First-principles data

- magnesium tungsten oxide (Mg3WO6) in No. 148, magnesium self-interstitial: DD-RSH-CAM (remark: further charges may be stable) transition level above valence band (+2/+1) 4.36 eV, transition level below conduction band (+2/+1) 1.97 eV, transition level above valence band (+1/0) 4.83 eV, transition level below conduction band (+1/0) 1.50 eV
- 2H-MoSeS, molybdenum-site vacancy: hybrid DFT (HSE06) transition level above valence band (0/-1) 0.40 eV, transition level below conduction band (0/-1) 0.96 eV, transition level above valence band (-1/-2) 1.06 eV, transition level below conduction band (-1/-2) 0.30 eV
- (10-10)-oriented intermetallic Li5In4 surface in No. 164, outermost layer Li2In, subsurface LiIn2: DFT (r2SCAN) surface energy 0.7 J/m2
- barium manganese scandium oxide (Ba4Mn3ScO12) in No. 166: DFT (r2SCAN) nearest neighbours (Mn–O) 1.83 Å, nearest neighbours (Sc–O) 2.10 Å, nearest neighbours (Ba–O) 2.81 Å
- calcium magnesium nitride (CaMg2N2) in No. 164, (10-12) facet, outermost layer half a layer of Ca, subsurface Mg: DFT (r2SCAN) surface energy 1.2 J/m2
- Cu1 P1 Se5 Ti1 in No. 2, selenium self-interstitial: r2SCAN+rVV10 with HSE06 band edges unpaired electrons (charge +2) 0.00, unpaired electrons (charge +1) 1, unpaired electrons (charge 0) 0.00
- (010)-oriented α-Na2UO4 surface, outermost layer NaO, subsurface O, from the bulk band edges: DFT (r2SCAN) electron affinity 3.1 eV
- (100)-oriented intermetallic Fe5Co6Al surface in No. 71, outermost layer Fe5Co6Al, subsurface Fe5Co6Al: DFT (r2SCAN) tensile surface stress averaged over directions 2.3 N/m